DFT results

When Pt(CH<sub>3</sub>)<sub>2</sub>(CO)<sub>2</sub> + NH<sub>3</sub> → PtH(CH<sub>3</sub>)<sub>2</sub>(NH<sub>2</sub>)(CO)<sub>2</sub> (gas phase, oxidative addition) is calculated with ωB97X-D3(BJ) (remark: the path may end in a higher isomer of the product), the d(N–H) of the broken bond in the product is 3.71 Å, the N-H Mayer BO (cleaved bond, product) is 0.11 and the MBO of the newly formed Pt–N bond in the product is 0.66.